Simulation summary

We ran r2SCAN on HSE06 geometries on S on O's site in MgO (Fm-3m) (charge +1, spin 1/2, about D2h symmetry, nucleus: Mg with 5 O at 1.95 to 2.14 Å and 1 S at 2.31 Å, 2.31 Å from the atom with the most spin, mean of 2 alike) and found that its CQ(²⁵Mg) is -8.47 MHz and its net unpaired spin inside the atomic Voronoi polyhedron is -0.004 electrons. When the lanthanum–magnesium complex (La_Hf–Mg_Hf) in orthorhombic HfO₂ (Pca2₁, No. 29) (charge 0, spin 1/2, about C1 symmetry, nucleus: Mg with 7 O at 2.00 to 2.46 Å, part of the defect, 2.46 Å from the atom with the most spin) is calculated with PBEsol on HSE06 geometries (remark: the electron may be partly the host's own), the CQ(²⁵Mg) is 8.33 MHz and the net unpaired spin inside the atomic Voronoi polyhedron is -0.001 electrons.